Calculated properties

At the r2SCAN level, SiB4O8 (I-42m) shows a bulk modulus B<sub>0</sub> of 53 GPa.